Simulation summary

polar orthorhombic HfO2 (space group Pca21), La_Hf-F_O, charge +1, spin 1/2, on the O site with 3 Hf at a mean 2.10 Å, about C1 symmetry, nucleus: Hf with 7 O at 2.01 to 2.33 Å, 2.09 Å from the atom with the most spin by HSE06 (remark: a lower, rearranged state exists; the electron may be partly the host's own; the isotropic part lacks core polarization) → ¹⁷⁷Hf HFC principal value Aii (lowest in magnitude) -22.7 MHz, principal component of A(¹⁷⁷Hf) with the second-largest magnitude -24.0 MHz, hafnium-177 hyperfine interaction tensor eigenvalue farthest from zero -26.5 MHz